First-principles data

Y2Pt4InAl in No. 164, (10-10) face, film thickness 7.7 Å / PET-MAD-S 1.6 (machine-learned potential) / surface formation energy 1.77 J/m^2
TiNb4Mo5 in No. 123, (110) face, film thickness 6.8 Å / r²SCAN+rVV10+SOC (remark: doubtful: it includes the strain energy of another functional's geometry) / surface formation energy 2.99 J/m^2
Hf3Sb in No. 82, (110) face, film thickness 15.7 Å / HSE06 hybrid DFT (remark: doubtful: it includes the strain energy of another functional's geometry) / surface formation energy 1.58 J/m^2
BaMg2O3 in No. 71, (100) face, film thickness 8.9 Å / HISS (remark: doubtful: it includes the strain energy of another functional's geometry) / surface formation energy 1.40 J/m^2
V3Mo2Rh in No. 123, (101) face, film thickness 5.7 Å / r2SCAN meta-GGA / surface formation energy 3.05 J/m^2
BaSrCuGe in No. 160, (11-20) face, film thickness 8.6 Å / HSE06 hybrid DFT (remark: doubtful: it includes the strain energy of another functional's geometry) / surface formation energy 0.55 J/m^2
Pt3Cu2 in P-3m1, (10-10) surface, 4.7 Å film / DFT-LDA (remark: doubtful: it includes the strain energy of another functional's geometry) / surface formation energy 2.68 J/m^2
Zr4TiZn in No. 123, (110) face, film thickness 6.5 Å / DFT-LDA (remark: doubtful: it includes the strain energy of another functional's geometry) / surface formation energy 1.89 J/m^2
ScHfGe4 in No. 38, (110) face, film thickness 8.0 Å / DFT (PBEsol) / surface formation energy 1.42 J/m^2
Pt2GaSi in No. 11, (001) face, film thickness 18.7 Å / MS1 (remark: doubtful: it includes the strain energy of another functional's geometry) / surface formation energy 1.41 J/m^2
delafossite CuGaO2 in R-3m, (10-10) surface, 6.0 Å film / r²SCAN+D4 / surface formation energy 2.04 J/m^2
NiCu2Zn3 in P-3m1, (10-10) surface, 10.6 Å film / DFT (PBEsol) / surface formation energy 1.67 J/m^2
ScNi5Al4 in No. 123, (110) face, film thickness 4.1 Å / DFT (PBEsol) / surface formation energy 1.68 J/m^2
Y7Pt2Se2 in No. 44, (010) face, film thickness 22.6 Å / optB88-vdW (remark: doubtful: it includes the strain energy of another functional's geometry) / surface formation energy 1.56 J/m^2
SrRuGa in No. 129, (101) face, film thickness 11.3 Å / HSEsol (remark: doubtful: it includes the strain energy of another functional's geometry) / surface formation energy 1.17 J/m^2
BaAgInP2 in No. 12, (100) face, film thickness 12.9 Å / r²SCAN+D4 / surface formation energy 0.46 J/m^2
Ca2CdBi2 in Cmc21, (100) surface, 9.5 Å film / r2SCAN meta-GGA / surface formation energy 0.72 J/m^2
HfZrAuAg in No. 99, (110) face, film thickness 4.9 Å / r²SCAN+SOC / surface formation energy 1.59 J/m^2
Sc4IrCu2Al in R-3m, (10-10) surface, 5.3 Å film / DFT (PBEsol) / surface formation energy 1.69 J/m^2
Sr4Mg5La in No. 123, (110) face, film thickness 8.6 Å / PET-MAD-S 1.6 (machine-learned potential) / surface formation energy 0.56 J/m^2
CoNi2Zn in No. 123, (110) face, film thickness 3.6 Å / optPBE-vdW (remark: doubtful: it includes the strain energy of another functional's geometry) / surface formation energy 1.89 J/m^2
Ca3YHf2As6 in C2/m, (010) surface, 11.9 Å film / MS0 (remark: doubtful: it includes the strain energy of another functional's geometry) / surface formation energy 1.05 J/m^2
Ca8Mg2Rh in No. 12, (001) face, film thickness 20.1 Å / DFT (PBEsol) / surface formation energy 0.54 J/m^2
Hf2Pt3 in No. 139, (001) face, film thickness 21.8 Å / HSE06 hybrid DFT (remark: doubtful: it includes the strain energy of another functional's geometry) / surface formation energy 2.32 J/m^2